Simulation summary

1. monoclinic SrCa2IrO6 (strontium calcium iridium oxide) [P21/c, No. 14]: r2SCAN E_hull 72 meV/atom, cohesive energy 5.31 eV atom⁻¹, crystal density 5.55 g/cc, formation enthalpy with spin-orbit coupling -2.302 eV atom⁻¹
2. tetragonal intermetallic YZrCu4 [P4/mmm, No. 123]: r2SCAN B_0 110 GPa